antimony sulphoiodide (SbSI) (space group C2/m), neutral Sb interstitial (Sb$_{i}$), 36-atom cell, chemical potentials of the pure elements
functional: PET-OMat-S+D3(BJ) (machine-learned potential)
defect formation energy: 1.83 eV

Nb$_4$TaSi$_3$ (space group C2/c), neutral Ta on the Nb site (Ta$_{Nb}$), 32-atom cell, chemical potentials of the pure elements
functional: SevenNet-l3i5 (machine-learned potential)
defect formation energy: 0.13 eV

AgRh$_3$Sr$_2$Sb$_4$ (space group P$\bar{4}$m2), neutral Rh on the Sb site (Rh$_{Sb}$) (site 2 of 3), 30-atom cell, chemical potentials of the pure elements
functional: GGA-PBEsol
defect formation energy: 1.54 eV

Mg2Pt5Sb (space group Pbam), neutral Sb vacancy, 32-atom cell, from the pure elements
functional: r2SCAN+SOC
remark: doubtful: it includes the strain energy of another functional's geometry
defect formation energy: 1.55 eV